- one Br atom on free-standing graphene with a divacancy rebuilt as three pentagons and three heptagons: transition-state theory on HSE06-D3(BJ) on r²SCAN+rVV10 geometries (remark: not checked against measurements; bonds of the sheet break open; the atom probably desorbs more easily than it passes; rough, by a factor of ten or more; no tunnelling) log10 k (k in s⁻¹) for crossing the sheet's penetration barrier at 25 °C, starting from the landing site -137.4, log10 k (k in s⁻¹) for crossing the sheet's penetration barrier at 400 °C, starting from the landing site -54.5
- one F atom on free-standing graphene with a divacancy rebuilt as three pentagons and three heptagons: transition-state theory on HSE06-D3(BJ) on r²SCAN+rVV10 geometries (remark: not checked against measurements; bonds of the sheet break open; the atom probably desorbs more easily than it passes; rough, by a factor of ten or more; no tunnelling) log10 k (k in s⁻¹) for crossing the sheet's penetration barrier at 25 °C, starting from the landing site -60.4, log10 k (k in s⁻¹) for crossing the sheet's penetration barrier at 400 °C, starting from the landing site -19.8